crystal	symmetry	system	theory	result
HfAlGe	Cmcm	-	LDA	density of states N(E) averaged over approximately EF ± 0.2 eV 0.431 states/eV per atom
PbCdSSe	P2/m	-	TPSS	density of states N(E) averaged over approximately EF ± 0.2 eV 0.133 states/eV per atom
Sc4PtNi2Sn	R-3m	fixed Sc4PtNi2Ga cell	r²SCAN	density of states N(E) averaged over approximately EF ± 0.2 eV 0.632 states/eV per atom; G_VRH 38.65 GPa; Hill-averaged Young's modulus 106.1 GPa; elastic constant C11 192.9 GPa; elastic constant C12 123.6 GPa; elastic constant C13 101.5 GPa
Ni3Rh3Al2	Pmmm	-	HSE06	density of states N(E) averaged over approximately EF ± 0.2 eV 0.122 states/eV per atom; spin polarisation near the Fermi level 12.38 %; maximum local spin moment 1.266 Bohr magnetons
Y2NiGa	P4/mmm	on the lattice of Sc2NiGa	SG4	density of states N(E) averaged over approximately EF ± 0.2 eV 0.512 states/eV per atom; mean Fermi velocity ⟨vF⟩ 4.266 10⁵ m/s
Zn2In2GaGe	P1	-1.6% biaxial strain parallel to (001)	PBEsol	density of states N(E) averaged over approximately EF ± 0.2 eV 0.330 states/eV per atom; strain energy 3.825 meV per atom; mean in-plane stress (negative in compression) -1.942 GPa
V2NbIr3	P4/mmm	-	HSEsol	density of states N(E) averaged over approximately EF ± 0.2 eV 0.793 states/eV per atom; G_VRH 132.7 GPa; Hill-averaged Young's modulus 349.4 GPa; elastic constant C11 510.2 GPa; elastic constant C12 189.8 GPa; elastic constant C13 239.6 GPa
CrN (chromium mononitride)	P6_3/mmc	-	LDA	density of states N(E) averaged over approximately EF ± 0.2 eV 0.700 states/eV per atom